| compound | symmetry | system | theory | result |
|---|---|---|---|---|
| ZnCdMg2O4 | R3m, rhombohedral | - | rVV10 | ΔEf -2.10 eV per atom |
| KInO2 | P63/mmc | +2% biaxial strain in the (11-20) plane, other dimensions held | N12 | calculated smallest direct gap 2.309 eV |